Task: estimate the LDA result for a film, in (10-10) orientation, of InNi2Mg (roughly 11 angstroms thick, using the ordered phase's crystallographic axes).
Answer: near-Fermi-level density of states (DOS, window half-width ≈ 0.2 eV) 0.704 states/eV per atom

Task: estimate the HSE06 result for a neutral Na vacancy (site 1 of 2) in Na2CdPbO4 in P2/m (32-atom cell, from the pure elements) (remark: doubtful: it includes the strain energy of another functional's geometry).
Answer: formation energy 4.67 eV

Q: What does CAM-B3LYP give for MgAsSe3 in R-3?
A: The energy at which optical absorption first reaches 10 per micrometre is 5.473 eV, the 589 nm reflectivity is 15.87 %, the refractive index at 589 nm is 2.324, the extinction coefficient κ (λ = 589 nm) is 0.000, the refractive index at 193 nm is 2.760 and the extinction coefficient κ (λ = 193 nm) is 1.098.

Q: What does PBEsol+SOC give for VAu3 in P63/mmc (remark: not the ground state)?
A: The net magnetization is 0.65 Bohr magnetons per atom.